First-principles data

Formula	Case	Theory	Result
gaseous Si(OEt)3	name: triethoxosilicon	ωB97X-D3(BJ)	Si(center)–O(ligand) distance 1.643 Å; smallest O–Si–O bond angle 108 degrees; largest O–Si–O bond angle 109 degrees
the second intermediate in the aqueous cleavage of the Si-O bond of Si(OH)3-OSi(OH)3 (a cluster model of SiO2) by HF with H3PO4	3 further explicit waters, etchant at 1 mol/L, its parts already together, associative path; at this point: adduct	B3LYP-D4/C-PCM	internuclear distance of the scissile Si–O bond to the leaving group 1.882 Å; internuclear separation R(Si–F) of the new bond 1.692 Å; bond angle between the newly attached and departing groups 178 degrees
gaseous SiOI⁻	singlet, anion of: iodooxosilicon	ωB97X-D3(BJ)	silicon–oxygen distance 1.534 Å; silicon–iodine distance 2.779 Å; θ(I–Si–O) 108 degrees
fourth transition state in the aqueous cleavage of the Si-O bond of Si(OSiH3)2(NH2)-OSiH3 (a cluster model of silicon oxynitride) by HF with H3O⁺	3 further explicit waters, etchant at 1 mol/L, its parts already together, associative path; at this point: Si-O breaks	B3LYP-D4/C-PCM	internuclear distance of the scissile Si–O bond to the leaving group 3.113 Å; magnitude of the unstable-mode frequency 47 cm⁻¹
first transition state in the aqueous cleavage of the Si-O bond of SiH3-OSiH3 (a cluster model of hydrogen silsesquioxane) by HF	3 further explicit waters, etchant at 1 mol/L, associative path; at this point: Si-F forms and 2 H transfers	B3LYP-D4/C-PCM	internuclear distance of the scissile Si–O bond to the leaving group 1.792 Å; magnitude of the unstable-mode frequency 525 cm⁻¹; length of the forming Si–F bond 1.898 Å; angle between the forming bond and the leaving-group bond 175 degrees
the transition state of the gas-phase reaction Si(CH3)3(NHSi(CH3)3) + HOSiH2OSiH2OH → Si(CH3)3(OSiH2OSiH2OH) + Si(CH3)3(NH2)	singlet path; path: proton relay through the neighboring OH; second reactant: a molecular model of a pair of neighbouring silanols; surface modeled: silica	ωB97X-D3(BJ)	length of the forming Si–O bond 2.65 Å; Mayer bond order between the bond-forming Si and O atoms 0.10; length of the forming H–N bond 1.04 Å; Mayer bond order between the bond-forming H and N atoms 0.83; length of the forming H–O bond 1.07 Å; Mayer bond order between the bond-forming H and O atoms 0.69
second transition state in the aqueous cleavage of the Si-O bond of Si(NH2)(OH)2-OSiH3 (a cluster model of silicon oxynitride) by OH⁻	3 further explicit waters, etchant at 1 mol/L, associative path; at this point: Si-O breaks	B3LYP-D4/C-PCM	internuclear distance of the scissile Si–O bond to the leaving group 2.299 Å; magnitude of the unstable-mode frequency 180 cm⁻¹
intermediate in the aqueous cleavage of the Si-O bond of Si(OH)2-O in the ring Si(OH)2O(Si(OH)2O) (a cluster model of strained SiO2) by HF	3 further explicit waters, etchant at 1 mol/L, associative path; at this point: adduct	B3LYP-D4/C-PCM	internuclear distance of the scissile Si–O bond to the leaving group 1.863 Å; internuclear separation R(Si–F) of the new bond 1.689 Å; bond angle between the newly attached and departing groups 173 degrees
third intermediate in the aqueous cleavage of the Si-O bond of SiF2-O in the ring SiF2O(SiH2O)3 (a cluster model of SiO2) by HF2⁻	3 further explicit waters, etchant at 1 mol/L, associative path; at this point: adduct	B3LYP-D4/C-PCM	internuclear distance of the scissile Si–O bond to the leaving group 1.946 Å
the first intermediate in the aqueous cleavage of the Si-O bond of SiF3-OSiH3 (a cluster model of SiO2) by HF2⁻	3 further explicit waters, etchant at 1 mol/L, associative path; at this point: adduct	B3LYP-D4/C-PCM	internuclear distance of the scissile Si–O bond to the leaving group 1.659 Å
second intermediate in Si–O bond cleavage of Si(OH)3-OSiH3 (SiO2 cluster model) by HF in water	3 further explicit waters, etchant at 1 mol/L, associative path; at this point: adduct	B3LYP-D4/C-PCM	internuclear distance of the scissile Si–O bond to the leaving group 1.880 Å; internuclear separation R(Si–F) of the new bond 1.701 Å; bond angle between the newly attached and departing groups 178 degrees
the gas-phase reaction Si(CH3)3(NHSi(CH3)3) + HOSiH2OSiH2OH → Si(CH3)3(OSiH2OSiH2OH) + Si(CH3)3(NH2)	second reactant: a molecular model of a pair of neighbouring silanols; surface modeled: silica	ωB97X-D3(BJ)	r(Si–O) for the bond formed in the first product 1.66 Å; MBO(Si–O) for the new bond in the first product 1.02; r(H–O) for the bond formed in the first product 0.96 Å; MBO(H–O) for the new bond in the first product 0.93; Hirshfeld charge of the reaction-site Si atom in the first product 0.45 e; distance between the newly bonded H and N atoms in the second product 1.01 Å